Computed values

PBEsol predicts that Sc substituting for Cu at the Σ5 (310)[001] symmetric tilt grain boundary in fcc Cu (one Sc atom per 0.20 nm² of boundary, pulled along its normal at 0 K with the lateral lattice held, 40-site bicrystal 3.6 Å across at its narrowest with boundaries 12 Å apart, strain counted from the clean bicrystal's length, tension positive) has a normal stress (at 18% strain) of 18.4 GPa, a normal stress (at 21% strain) of 19.2 GPa, a normal stress (at 22.5% strain) of 19.4 GPa and a normal stress (at 23.25% strain) of 19.3 GPa.